First-principles data

Task: estimate the PBEsol on HSE06 geometries result for the vacancy–strontium complex (Va_O–Sr_Hf) in HfZrO4 in Pc (polar orthorhombic phase, Hf and Zr in alternate (001) planes, charge -1, spin 1/2, on the O site with 2 Hf and 1 Zr at a mean 2.11 Å, about C1 symmetry, nucleus: Zr with 7 O at 2.04 to 2.27 Å, 3.53 Å from the atom with the most spin) (remark: the isotropic part lacks core polarization).
Answer: Zr-91 spin-dipolar hyperfine constant A_dip (A∥ = A_iso + 2A_dip) -0.68 MHz

Task: estimate the r2SCAN on HSE06 geometries result for the fluorine–germanium complex (F_i–Ge_Zr) in baddeleyite (ZrO2) (charge 0, spin 1/2, about C1 symmetry, nucleus: Zr with 7 O at 2.08 to 2.36 Å and 1 F at 2.15 Å, 2.21 Å from the atom with the most spin) (remark: a lower, rearranged state exists; the isotropic part lacks core polarization; in a test radical the isotropic part was over 25% off the all-electron value).
Answer: Zr-91 spin-dipolar hyperfine constant A_dip (A∥ = A_iso + 2A_dip) 0.72 MHz

Task: estimate the DD-PBE0 on HSE06 geometries result for a silicon–oxygen divacancy (Va_Si–Va_O) in zircon (ZrSiO4) (charge -1, spin 1/2, about C1 symmetry, nucleus: Zr with 8 O at 2.07 to 2.28 Å, 2.07 Å from the atom with the most spin) (remark: this charge is never the stable one; the isotropic part lacks core polarization).
Answer: Zr-91 spin-dipolar hyperfine constant A_dip (A∥ = A_iso + 2A_dip) -2.98 MHz